Computed values

Q: What does optB88-vdW give for the (100) surface of CuGaAl (P4/nmm) (22.4 Å film)?
A: The density of states within about 0.2 eV of the Fermi level is 0.346 states/eV per atom.

Q: What does PBEsol give for the (0001) surface plane of Au3Cu3Ga (P6_3/m) (11.2 Å thick film)?
A: The density of states within about 0.2 eV of the Fermi level is 0.329 states/eV per atom.

Task: estimate the MS-B86bl result for a (110) surface slab of Au3Pt (~8 Å thick ({100} of the parent cubic lattice)).
Answer: density of states within about 0.2 eV of the Fermi level 0.457 states/eV per atom

Q: What does AM05 give for Ag3Hf2Ni (P4mm)?
A: The density of states within about 0.2 eV of the Fermi level is 0.472 states/eV per atom and the largest spin moment on one atom is 0.007 μB.

Q: What does MVS give for AuSiY (P6_3mc)?
A: The density of states within about 0.2 eV of the Fermi level is 0.389 states/eV per atom.

Q: What does PBEsol give for a (101) surface slab of BaIn3Sr2 (film thickness ~8 Å, {310}-oriented with respect to the parent cubic axes, Tl in place of the outermost In)?
A: The density of states within about 0.2 eV of the Fermi level is 0.697 states/eV per atom.

Q: What does N12 give for the (0001) surface of Y2Pt6P (R-3m) (22.7 Å film)?
A: The density of states within about 0.2 eV of the Fermi level is 0.310 states/eV per atom.

Task: estimate the PBEsol result for the (11-20) surface of kotulskite (PdTe) (P63/mmc) (6.2 Å film) (remark: doubtful).
Answer: density of states within about 0.2 eV of the Fermi level 0.454 states/eV per atom